Compound  Space group  Theory  Remark  Enthalpy of formation [eV atom⁻¹]
Pb4S2SeTe  P3m1  MACE-MPA-0 (machine-learned potential)  -  -0.40
C4H5N3Te  P-1  DFT-LDA  doubtful: it includes the strain energy of another functional's geometry  -0.01
PtAl2SnO6  R3  DFT (PBEsol)  -  -1.77
TaNbB4  Cmmm  DFT-LDA  doubtful: it includes the strain energy of another functional's geometry  -0.76
KAg3F6  Cmmm  SevenNet-l3i5 (machine-learned potential)  -  -1.52
Cd3SSe2  P3m1  TM  doubtful: it includes the strain energy of another functional's geometry  -0.54
Cs2Li2ZrSe4  C222  hybrid DFT (HSE06)  -  -1.49
Ti2InN  P63/mmc  DFT (PBEsol)  -  -1.22